ordered TaWGe1.5Si2.5 [Pm, no. 6]
functional: DFT-PBEsol
DOS near EF (about ±0.4 eV): 0.257 states/eV per atom

NiSc2Se4 [Fd-3m, no. 227]
functional: DFT-PBE
remark: not the ground state
DOS near EF (about ±0.4 eV): 0.660 states/eV per atom
DOS spin polarization near EF: -59.43 %
largest local spin magnetic moment μ_spin: 1.031 μB

W3SnSe5Te3 [Pm], -4.5% uniaxial strain along [010], other dimensions held
functional: vdW-DF2
DOS near EF (about ±0.4 eV): 0.269 states/eV per atom

ordered V5Sn1.5Si1.5 [P-62m, no. 189], on the lattice of V10Ge3Si3
functional: DFT-r2SCAN
DOS near EF (about ±0.4 eV): 0.697 states/eV per atom

SnCdBa2H8 [P4mm, no. 99], -1% biaxial strain in the (001) plane
functional: PBE+D3(BJ)
DOS near EF (about ±0.4 eV): 0.073 states/eV per atom
elastic strain energy: 0.777 meV atom⁻¹
avg. in-plane stress (+ = tension): -0.757 GPa

NbWMo2S8 [Cm], at 1.5 GPa
functional: DFT (LDA)
remark: doubtful
DOS near EF (about ±0.4 eV): 0.239 states/eV per atom

Hf2TaBa3O9 [P4/mmm, no. 123]
functional: DFT-PBE
DOS near EF (about ±0.4 eV): 0.150 states/eV per atom

Hf3Ti5N8 [P2/m], +3% biaxial strain in the (001) plane
functional: r2SCAN+rVV10
DOS near EF (about ±0.4 eV): 0.405 states/eV per atom

Mo2WNbSe8 [Pmm2, no. 25], +3% biaxial strain in the (010) plane
functional: PBE+D3(BJ)
remark: doubtful
DOS near EF (about ±0.4 eV): 0.266 states/eV per atom

Ag3InO2 [Cmce, no. 64], -1.5% biaxial strain in the (100) plane
functional: DFT-PBEsol
DOS near EF (about ±0.4 eV): 0.112 states/eV per atom

WMo2TiTe8 [Pmm2, no. 25]
functional: DFT (LDA)
DOS near EF (about ±0.4 eV): 0.426 states/eV per atom

W2Ta2Se3Te5 [P3m1]
functional: DFT (LDA)
remark: doubtful
DOS near EF (about ±0.4 eV): 0.439 states/eV per atom

ZnFeSSe [Cm, no. 8]
functional: DFT-PBEsol
remark: doubtful
DOS near EF (about ±0.4 eV): 0.734 states/eV per atom

Si8Ge7C [F-43m, no. 216], +2% biaxial strain in the (001) plane, other dimensions held
functional: DFT (LDA)
DOS near EF (about ±0.4 eV): 0.079 states/eV per atom
elastic strain energy: 9.774 meV atom⁻¹
avg. in-plane stress (+ = tension): 3.949 GPa

TiWTa4C6 [C2/m, no. 12], -1.2% biaxial strain in the (100) plane
functional: DFT-PBE
DOS near EF (about ±0.4 eV): 0.330 states/eV per atom
elastic strain energy: 6.085 meV atom⁻¹
avg. in-plane stress (+ = tension): -7.489 GPa

MoWTaAsP2 [Cm, no. 8]
functional: DFT (LDA)
DOS near EF (about ±0.4 eV): 0.416 states/eV per atom